Simulation summary

Crystal; Space group; Theory; Result; expt.
W5Mn4Ru; P4/mmm; r2SCAN meta-GGA; "ρ 14.55 g/cc; ΔE vs. competing phases 320 meV per atom; E_coh per atom 5.65 eV/atom; N(EF) 0.78 per eV per atom"; -
trigonal Li₂ThN₂ (lithium thorium nitride); P-3m1; r2SCAN meta-GGA; "ρ 7.00 g/cc; ΔE vs. competing phases -114 meV per atom; E_coh per atom 4.95 eV/atom"; Li2ThN2 (P-3): density 6.95 g/cm³ (X-ray density)
CaGaGe; P63/mmc; r2SCAN meta-GGA; "ρ 4.56 g/cc; ΔE vs. competing phases -22 meV per atom; E_coh per atom 3.55 eV/atom; N(EF) 0.24 per eV per atom"; -
rhombohedral Pb₈Te (lead telluride); R-3m; r2SCAN meta-GGA; "ρ 10.58 g/cc; ΔE vs. competing phases 136 meV per atom; E_coh per atom 2.73 eV/atom; N(EF) 0.53 per eV per atom"; -
δ-Y₂S₃; -; r²SCAN+rVV10; "ρ 3.85 g/cc; ΔE vs. competing phases 10 meV per atom; E_coh per atom 6.00 eV/atom"; density 3.87 g/cm³ (monoclinic, theoretical density), cohesive energy 5.91 eV per atom (heats of formation)
rhombohedral AgAsO₃; R-3; r2SCAN meta-GGA; "ρ 6.43 g/cc; ΔE vs. competing phases -19 meV per atom; E_coh per atom 3.84 eV/atom"; -
Zr3TiO8; I-42m; r2SCAN meta-GGA; "ρ 5.61 g/cc; ΔE vs. competing phases 22 meV per atom; E_coh per atom 7.32 eV/atom"; -
monoclinic Ba₂CaI₆ (barium calcium iodide); P2₁/c; r²SCAN+rVV10; "ρ 4.74 g/cc; ΔE vs. competing phases 10 meV per atom; E_coh per atom 3.71 eV/atom"; -